Computed values

Within a switching path (energies and Berry phases in r²SCAN+U), NaTaMoO$_{6}$ [P1] is found to have an ideal switching field of 5.1 MV/cm. CuNbO$_{3}$ [R3c] was studied in a switching path (energies and Berry phases in r²SCAN), where its ideal switching field equals 1.0 MV/cm. Within a switching path (energies and Berry phases in r²SCAN), zinc oxide is found to have an ideal switching field of 20.4 MV/cm. Within a switching path (energies and Berry phases in r²SCAN), BaPbFeNbO6 [Pmn21] is found to have an ideal switching field of 2.0 MV/cm. Within a switching path (energies and Berry phases in r²SCAN), tetragonal perovskite TiSnO$_{3}$ [P4mm] is found to have an ideal switching field of 15.5 MV/cm. Within a switching path (energies and Berry phases in r²SCAN+U), CrMo$_{8}$O$_{27}$ [Ama2] is found to have an ideal switching field of 7.3 MV/cm. Within a switching path (energies and Berry phases in r²SCAN+U), manganese(II) fluoride [Pca2$_{1}$] is found to have an ideal switching field of 7.6 MV/cm. LiGaTi$_{2}$O$_{6}$ [R3] was studied in a switching path (energies and Berry phases in r²SCAN), where its ideal switching field equals 16.7 MV/cm.